Computed values

DFT-r2SCAN predicts that wurtzite-type Al₀.₆₇Sc₀.₃₃N containing 8.33 at.% substitutional arsenic on an anion basis (stress-free, one quasi-random Al32Sc16N44As4 cell, single domain) (remark: not checked against measurements) has a second-order elastic constant C11 of 284 GPa, a second-order elastic constant C12 of 136 GPa, a second-order elastic constant C13 of 108 GPa, a second-order elastic constant C33 of 250 GPa and a second-order elastic constant C44 of 86 GPa. r2SCAN+rVV10 gives wurtzite-structure AlN containing 25 at.% strontium and 25 at.% tin relative to total cations (stress-free, one quasi-random Al24Sr12Sn12N48 cell, single domain) (remark: not checked against measurements; the gap is narrow, which makes responses unsure) a second-order elastic constant C11 of 194 GPa, a second-order elastic constant C12 of 100 GPa, a second-order elastic constant C13 of 83 GPa, a second-order elastic constant C33 of 207 GPa and a second-order elastic constant C44 of 57 GPa. DFT-HSE06 predicts that Hf₀.₅Zr₀.₅O₂ in the polar orthorhombic Pca2_1 structure with Gd replacing 12.5% and Si replacing 6.25% of the cations, charge-balanced by vacancies on 3.12% of the O sites (stress-free, one quasi-random Hf13Zr13Gd4Si2O62 cell, single domain, axis 1 the long one and 3 along the polarization as counted from fluorite) (remark: not checked against measurements; the polar phase is strongly distorted; a more distorted form of the stress-free polar phase is lower) has a second-order elastic constant C11 of 266 GPa, a second-order elastic constant C22 of 351 GPa, a second-order elastic constant C33 of 331 GPa, a second-order elastic constant C23 of 104 GPa, a second-order elastic constant C13 of 71 GPa and a second-order elastic constant C12 of 100 GPa. DFT-HSE06 gives polar orthorhombic (Pca21) HfO₂ with La on 6.25% of the cation sites and H on 3.12% of the anion sites (stress-free, one quasi-random Hf30La2O62H2 cell, single domain, axis 1 the long one and 3 along the polarization as counted from fluorite) (remark: not checked against measurements) a second-order elastic constant C11 of 342 GPa, a second-order elastic constant C22 of 392 GPa, a second-order elastic constant C33 of 385 GPa, a second-order elastic constant C23 of 129 GPa, a second-order elastic constant C13 of 98 GPa and a second-order elastic constant C12 of 134 GPa. r2SCAN+rVV10 gives polar Pca2₁ HfO₂ containing Ho on 18.8% of cation sites together with compensating O-site vacancies on 4.69% of O sites (stress-free, one quasi-random Hf26Ho6O61 cell, single domain, axis 1 the long one and 3 along the polarization as counted from fluorite) (remark: not checked against measurements; the polar phase is strongly distorted) a second-order elastic constant C11 of 353 GPa, a second-order elastic constant C22 of 409 GPa, a second-order elastic constant C33 of 407 GPa, a second-order elastic constant C23 of 138 GPa, a second-order elastic constant C13 of 120 GPa and a second-order elastic constant C12 of 130 GPa. DFT-HSE06 predicts that polar orthorhombic (Pca21) HfO2 with La on 6.25% of the cation sites and compensating vacancies on 1.56% of the O sites, with the dopants filling adjacent cation planes in turn, normal to the polar phase's b axis (stress-free, Hf30La2O63 cell, single domain, axis 1 the long one and 3 along the polarization as counted from fluorite) (remark: not checked against measurements) has a second-order elastic constant C11 of 324 GPa, a second-order elastic constant C22 of 385 GPa, a second-order elastic constant C33 of 384 GPa, a second-order elastic constant C23 of 125 GPa, a second-order elastic constant C13 of 88 GPa and a second-order elastic constant C12 of 125 GPa. DFT-HSE06 predicts that wurtzite GaN with Zn on 12.5% of the cation sites and Ge on 12.5% of the cation sites (stress-free, one quasi-random Ga36Zn6Ge6N48 cell, single domain) (remark: not checked against measurements) has a second-order elastic constant C11 of 350 GPa, a second-order elastic constant C12 of 129 GPa, a second-order elastic constant C13 of 95 GPa, a second-order elastic constant C33 of 378 GPa and a second-order elastic constant C44 of 95 GPa. DFT (LDA) gives ZrO₂:(Ca,Nb) in the polar Pca2₁ phase, on 6.25% and 12.5% of cation sites respectively (stress-free, one quasi-random Zr26Nb4Ca2O64 cell, single domain, axis 1 the long one and 3 along the polarization as counted from fluorite) (remark: not checked against measurements) a second-order elastic constant C11 of 368 GPa, a second-order elastic constant C22 of 378 GPa, a second-order elastic constant C33 of 374 GPa, a second-order elastic constant C23 of 134 GPa, a second-order elastic constant C13 of 126 GPa and a second-order elastic constant C12 of 152 GPa. DFT (LDA) gives HfO₂:(Sr,W) in the polar Pca2₁ phase, on 3.12% and 3.12% of cation sites respectively (stress-free, one quasi-random Hf30SrWO64 cell, single domain, axis 1 the long one and 3 along the polarization as counted from fluorite) (remark: not checked against measurements) a second-order elastic constant C11 of 399 GPa, a second-order elastic constant C22 of 402 GPa, a second-order elastic constant C33 of 379 GPa, a second-order elastic constant C23 of 137 GPa, a second-order elastic constant C13 of 126 GPa and a second-order elastic constant C12 of 162 GPa. r2SCAN+rVV10 gives polar orthorhombic (Pca21) HfO2 with La on 3.12% of the cation sites and P on 3.12% of the cation sites (stress-free, one quasi-random Hf30LaPO64 cell, single domain, axis 1 the long one and 3 along the polarization as counted from fluorite) (remark: not checked against measurements) a second-order elastic constant C11 of 351 GPa, a second-order elastic constant C22 of 371 GPa, a second-order elastic constant C33 of 370 GPa, a second-order elastic constant C23 of 137 GPa, a second-order elastic constant C13 of 116 GPa and a second-order elastic constant C12 of 137 GPa. DFT-r2SCAN predicts that wurtzite-type GaN containing 8.33 at.% substitutional phosphorus on an anion basis (stress-free, Ga48P4N44 cell, single domain) (remark: not checked against measurements) has a second-order elastic constant C11 of 330 GPa, a second-order elastic constant C12 of 121 GPa, a second-order elastic constant C13 of 87 GPa, a second-order elastic constant C33 of 370 GPa and a second-order elastic constant C44 of 90 GPa.